Calculated properties

With r²SCAN, we obtain for a neutral tungsten monovacancy in VWMoRu [#216] (32-atom cell) a density of states within about 0.4 eV of the Fermi level of 0.742 states/eV per atom.
With HSE06, we obtain for a chlorine dopant on an oxygen site in Hf2O [#58] (1 in 8) a density of states within about 0.4 eV of the Fermi level of 0.250 states/eV per atom.
With r2SCAN+SOC, we obtain for a strontium dopant on a lanthanum site (next to 6 La and 6 Sc) in La2Sc [#155] (1 in 16) a density of states within about 0.4 eV of the Fermi level of 1.510 states/eV per atom.
Calculations on a hafnium dopant on a titanium site (site 1 of 2) in TaTi3C4 [#65] (1 in 12) with PBEsol yield a density of states within about 0.4 eV of the Fermi level of 0.246 states/eV per atom.